| crystal | symmetry | system | theory | remark | result |
|---|---|---|---|---|---|
| polar orthorhombic Hf0.5Zr0.5O2 with Ge substituting for 6.25% of the cations | - | biaxially strained (0%) (111) film, single Hf15Zr15Ge2O64 SQS, coherent polarization reversal by exchange of the polar and nonpolar spacer layers | r2SCAN meta-GGA | the same calculation in r2SCAN+rVV10 missed its lab check; another path to the same state is lower; real films switch at far lower fields | homogeneous-switching coercive field from the path's steepest slope, forward 7.0 MV/cm; intrinsic coercive field from the maximum slope of the switching path, backward 7.7 MV/cm |
| clean Mo(110) | - | one impact of a neutral 25 eV Ar atom, incident at 90° to the surface plane, undeflected path 1.56 Å from one Mo and 1.68 Å from a second, both in the topmost layer, target temperature 0 K, depth increasing inward from the highest host atom | r²SCAN molecular dynamics | one trajectory, not a mean | change in potential energy ΔU at t = 1.2 fs -0.03 eV; change in potential energy ΔU at t = 7.1 fs 0.04 eV; change in potential energy ΔU at t = 13 fs 0.38 eV; change in potential energy ΔU at t = 19 fs 1.52 eV; change in potential energy ΔU at t = 25.3 fs 5.35 eV; change in potential energy ΔU at t = 32.8 fs 14.13 eV |
| an isolated pair of neutral He and Ta atoms | - | lowest electronic state found, spin-unrestricted | scalar-relativistic r²SCAN | - | number of unpaired electrons (n_α − n_β) at r = 2.4 Å 3; number of unpaired electrons (n_α − n_β) at r = 2.6 Å 3; number of unpaired electrons (n_α − n_β) at r = 2.8 Å 3; number of unpaired electrons (n_α − n_β) at r = 3 Å 3; number of unpaired electrons (n_α − n_β) at r = 3.25 Å 3 |
| α-Al2O3 | R-3c | phosphorus at the aluminum position (P_Al), q = -2, with off-site relaxation of the phosphorus atom | r²SCAN + T-matrix | not checked against measurements; the defect's scattering is probably a little low; a weak resonance can come from the cell's size | frequency of resonant phonon scattering 3.6 THz |
| gaseous GeCl3(OCH2CF3)⁻ | - | doublet, anion of: trichloro(2,2,2-trifluoroethoxy)germane | ωB97X-D3(BJ) | - | shortest Ge–Cl bond length (central atom to ligand) 2.234 Å; maximum centre-to-ligand Ge–Cl distance 2.376 Å; germanium–oxygen distance 1.810 Å; Cl-Ge-Cl bond angle (min.) 101 degrees; maximum bond angle θ(Cl-Ge-Cl) 151 degrees; Cl-Ge-O bond angle (min.) 94 degrees |
| Si (Fd-3m) with Ga on 0.463% of the Si sites (2.3×10²⁰ cm⁻³) | - | periodic array of neutral dopants, at the undoped r2SCAN lattice, no spin-orbit coupling | TASK on r²SCAN geometries | the same calculation in HSE06 missed its lab check | free-hole optical mass m_opt 0.313 m_e; unscreened free-carrier plasma energy 1.00 eV |
| elementary step cyclo[C(C)CHCHCHCH]* → cyclo[C(C)CCHCHCH]* + H* on the Ir(111) surface | - | - | RPBE//rev-vdW-DF2 | not checked against measurements | energy change of the surface reaction, each species adsorbed on its own 0.17 eV |
| bare CoSi2(111), ending in a Si-Co-Si trilayer | - | N atom (bonded to 2 C and Hf, and to Si of the surface; one of 3 alike) of intact adsorbed HfCp(NMe2)3, coverage 0.91 per nm² | r²SCAN+rVV10 | - | d_N-C 1.48 Å; d_N-Hf 2.33 Å; bond length between adsorbate N and surface Si 1.89 Å; height above the topmost non-hydrogen atom of the adsorbate-free surface 2.0 Å |